DFT results

trigonal ScHfN in P3m1 | PET-MAD-S 1.6 (machine-learned potential) | C11: 238.5 GPa | C12: 74.11 GPa | C13: 53.80 GPa | C33: 257.2 GPa | C44: -68.24 GPa
tetragonal K2TlFeO4 in I-4 | GGA-PBEsol (remark: not the ground state) | C11: 103.9 GPa | C12: 38.39 GPa | C13: 40.00 GPa | C33: 36.23 GPa | C44: 21.91 GPa | maximum atom-resolved spin moment: 3.739 Bohr magnetons
NbNO in I41md | GGA-PBEsol (remark: doubtful: two programs disagree under PBEsol) | C11: 438.3 GPa | Poisson's ratio νH in the Hill approximation: 0.355 | longitudinal wave velocity of the polycrystalline aggregate: 7.264 km s⁻¹
Fe3Co2Ni in P3m1 | GGA-PBEsol (remark: not the ground state; doubtful) | C11: 355.6 GPa | C12: 96.05 GPa | C13: 54.30 GPa | Poisson's ratio νH in the Hill approximation: 0.224 | longitudinal wave velocity of the polycrystalline aggregate: 5.891 km s⁻¹
rhombohedral SrLaBiZrO6 in R3 | GGA-PBEsol | C11: 192.4 GPa | C12: 112.3 GPa | C13: 53.51 GPa | C33: 92.76 GPa | C44: 36.46 GPa | maximum zone-centre vibrational frequency of the computational cell: 618.8 cm⁻¹
ZrNbGa in P4/nmm | SevenNet-l3i5 (machine-learned potential) | C11: 134.2 GPa | C12: 140.2 GPa | C13: 98.50 GPa | C33: 218.2 GPa | C44: 36.01 GPa
rhombohedral Ba2NiP in R3m | PET-OMat-S (machine-learned potential) | C11: 51.52 GPa | C12: 9.38 GPa | C13: -0.14 GPa | C33: -0.02 GPa | C44: -0.04 GPa
BaZrO3 in I4/mcm | r²SCAN | C11: 275.5 GPa | C12: 93.83 GPa | C13: 93.63 GPa | C33: 318.1 GPa
TiTaIn2 in P4/mmm | SevenNet-0 (machine-learned potential) | C11: 118.2 GPa | C12: 122.6 GPa | C13: 102.6 GPa | C33: 137.7 GPa | C44: 35.16 GPa
Ba2Pt in R-3m | SevenNet-l3i5 (machine-learned potential) | C11: 30.25 GPa | C12: 3.79 GPa | C13: -0.02 GPa | C33: 0.07 GPa | C44: 0.00 GPa
VSnO2 in R-3m | CHGNet 0.3.0 (machine-learned potential) | C11: -194.9 GPa | C12: 395.7 GPa | C13: 57.50 GPa | C33: 158.9 GPa | C44: 7.22 GPa
trigonal PdSnF6 in P-31c | GGA-PBEsol (remark: doubtful: the cell is unstable against strain in DFT) | C11: 47.42 GPa | C12: 17.42 GPa | C13: 29.88 GPa | C33: 75.51 GPa | C44: -96.37 GPa
tetragonal Ir3RhIn4 in I4/mmm | GGA-PBEsol (remark: doubtful: the cell is unstable against strain in DFT) | C11: 300.8 GPa | C12: 108.8 GPa | C13: 171.7 GPa | C33: 239.1 GPa | C44: 91.50 GPa
tetragonal YInBi2 in P4/mmm | PET-OMat-S (machine-learned potential) | C11: 49.25 GPa | C12: 37.46 GPa | C13: 24.89 GPa | C33: 70.66 GPa | C44: -2.05 GPa
cubic AgSnSb in F-43m | SevenNet-0 (machine-learned potential) | C11: 59.98 GPa | C12: 53.14 GPa | C44: -1.11 GPa
trigonal Pt2NiAgAl6 in P3m1 | EAM (force field) | C11: 39.96 GPa | C12: 105.4 GPa | C13: 56.81 GPa | C33: 132.8 GPa | C44: -5.19 GPa
Cs2HgF6 in Fm-3m | GGA-PBEsol | C11: 10.73 GPa | C12: 16.08 GPa | C44: 5.31 GPa
LaPt2SnP in P4/nmm | PET-OMat-S (machine-learned potential) | C11: 147.8 GPa | C12: 100.1 GPa | C13: 96.21 GPa | C33: 176.1 GPa | C44: -62.79 GPa
tetragonal CaIn2Ga2 in I4/mmm | PET-OMat-S (machine-learned potential) (remark: doubtful: the cell is unstable against strain in DFT) | C11: 42.89 GPa | C12: 48.60 GPa | C13: 34.94 GPa | C33: 70.59 GPa | C44: 9.19 GPa
cubic Sc2Ni6B in Fm-3m | GGA-PBEsol (remark: doubtful: the cell is unstable against strain in DFT) | C11: 238.8 GPa | C12: 150.7 GPa | C44: -21.14 GPa
tetragonal Fr2RbNbTe4 in I-42m | PET-MAD-S 1.6 (machine-learned potential) | C11: 23.62 GPa | C12: 4.33 GPa | C13: 3.59 GPa | C33: 23.76 GPa | C44: -2.45 GPa
rhombohedral Co4NiAl3 in R3m | EAM (force field) | C11: 230.0 GPa | C12: 130.3 GPa | C13: 99.47 GPa | C33: 288.1 GPa | C44: 54.69 GPa
rhombohedral MgScPd4Ga2 in R-3m | SevenNet-0 (machine-learned potential) | C11: 159.8 GPa | C12: 125.4 GPa | C13: 110.6 GPa | C33: 119.3 GPa | C44: 11.16 GPa
rhombohedral SrNi4O8 in R-3m | GGA-PBEsol (remark: doubtful: the cell is unstable against strain in DFT) | C11: 144.5 GPa | C12: 158.7 GPa | C13: 37.76 GPa | C33: 117.8 GPa | C44: 7.24 GPa